First-principles data

* Cu3AsTe2Se2 in C2, +1% uniaxial strain along [001]: SevenNet-l3i5 (machine-learned potential) lowest zone-center optical phonon frequency (negative if imaginary) 45.10 cm^-1
* YTlGeI6 in P312, #149: PBEsol lowest zone-center optical phonon frequency (negative if imaginary) 16.39 cm^-1, average electronic part of the relative permittivity 5.686, n_avg (long-wavelength limit, mean over directions) 2.385, linear birefringence (e-ray index minus o-ray index) -0.129
* In4SSe in C2/m, #12: r2SCAN+rVV10 lowest zone-center optical phonon frequency (negative if imaginary) 38.55 cm^-1
* SnGeSi6 in Pmm2, #25, at 4 GPa: PBEsol lowest zone-center optical phonon frequency (negative if imaginary) 62.50 cm^-1